DFT results

| crystal | case | functional | remark | ΔE_seg for the lowest-energy segregation site, bulk Al3Sc substitutional reference (negative = attractive) [eV] |
|---|---|---|---|---|
| silicon atom in place of scandium at the Σ5 [001](210) symmetric tilt grain boundary in L12 Al3Sc | solute concentration at the boundary of 1 atom/1.12 nm² | GGA-PBEsol | not checked against measurements; the solute relaxes over 1 Å off that site | -1.07 |